Calculated properties

r2SCAN predicts that WMoS4 (P-6m2) has a high-frequency dielectric constant ε∞ (r2SCAN) of 11.19.